Simulation summary

Co substituting for Al at the Σ3 (112)[1$\bar{1}$0] symmetric tilt grain boundary in CsCl-type NiAl, 1.24 solute atoms per nm²
functional: DFT (PBEsol)
remark: not checked against measurements
segregation energy at the most favorable site relative to the corresponding bulk NiAl site, negative if segregating: -0.38 eV